First-principles data

r²SCAN gives Al2O3 [C2/c] a formation energy of -3.2 eV per atom. Experiment gives Al2O3 (corundum (α), R-3c) a formation enthalpy of -399.09 kcal/mol (298 K). r2SCAN+rVV10 gives CuAsF5 [C2/c] a formation energy of -2.0 eV per atom. r2SCAN+U predicts that Rb2UBrCl6 [P1] has a formation energy of -2.0 eV per atom. r²SCAN gives the Lu-In compound LuIn3 [Pm-3m] a formation energy of -0.4 eV per atom. r2SCAN+rVV10 predicts that potassium calcium rhodium chloride (KCaRhCl6) [P-31c] has a formation energy of -1.8 eV per atom. r²SCAN predicts that the Nb-Ga-Sn compound Nb5Ga2Sn [Fmmm] has a formation energy of -0.4 eV per atom. r²SCAN gives the Nb-Cr-Fe compound Nb5Cr4Fe [P4/mmm] a formation energy of 0.1 eV per atom. r²SCAN predicts that the Pd-Cu-Al compound Pd6CuAl2 [Fmmm] has a formation energy of -0.6 eV per atom. r²SCAN predicts that the Ca-Mg-Ag compound Ca2MgAg3 [P63/mmc] has a formation energy of -0.2 eV per atom. r²SCAN gives iron rhodium zinc germanide (FeRh4Zn2Ge) [P4/mmm] a formation energy of -0.5 eV per atom. r2SCAN+rVV10 predicts that Ba3AlP3 [Pnma] has a formation energy of -1.2 eV per atom. r2SCAN+rVV10 predicts that niobium sulfide (NbS2) [P1] has a formation energy of -1.2 eV per atom. Experimentally, NbS2 (phase not stated) has a formation enthalpy of -356 kJ/mol, or -1.23 eV/atom (298.15 K). r²SCAN predicts that barium copper silicide (BaCu2Si) [R-3m] has a formation energy of -0.3 eV per atom. r²SCAN predicts that the Ga-Al compound Ga2Al5 [R-3m] has a formation energy of 0.2 eV per atom. r²SCAN predicts that yttrium tin phosphide (Y8Sn5P) [I-4] has a formation energy of -1.0 eV per atom. r²SCAN predicts that the Sc-Mo-Al compound Sc2MoAl3 [R-3m] has a formation energy of -0.5 eV per atom. r²SCAN gives the Pd-Ni-Al compound Pd2NiAl [Fmmm] a formation energy of -0.5 eV per atom. r²SCAN gives SrAl2H2 [P-3m1] a formation energy of -0.4 eV per atom. r²SCAN predicts that calcium gallium silicide (CaGaSi) [P63/mmc] has a formation energy of -0.5 eV per atom. r2SCAN+rVV10 gives C12H16Cl2CuN8 [C2/c] a formation energy of -0.1 eV per atom. r²SCAN gives Cu13CrGe3S16 colusite a formation energy of -0.4 eV per atom. r²SCAN predicts that Ir2AuSn4 [R-3m] has a formation energy of -0.2 eV per atom. r²SCAN gives CsAsP2O8 [P-3] a formation energy of -2.1 eV per atom. r2SCAN+rVV10 gives cesium holmium plutonium sulfide (Cs2Ho2PuS6) [C2/m] a formation energy of -2.1 eV per atom.